Computed values

At the r²SCAN+rVV10 level, a free-standing (111) film of 6 cation layers cut from polar orthorhombic (Pca21) ZrO2 (polar axis c, with 1 × (OH⁻ added on the positive face and H⁺ added on the negative face), doped with 2 Gd for Zr and 1 O vacancy per 46 Å² cell, dopants in the outermost cation layer at the polarization's positive face) (remark: not checked against measurements; includes a lasting rearrangement of the host) shows a ΔE_sol (host + bixbyite Gd2O3 → doped host + monoclinic ZrO2) of -0.881 eV per Gd.